crystal  functional  remark  log10 of the backward rate constant in s⁻¹ (300 °C, per site at unit coverages)
loss of one I atom from adsorbed MoOI4 to the Mo(321) surface, leaving MoOI3* and I*  harmonic transition-state theory on r²SCAN+rVV10//rev-vdW-DF2  the same calculation in rev-vdW-DF2 missed its lab check on barriers; a pose with a barely broken bond is lower  -6.4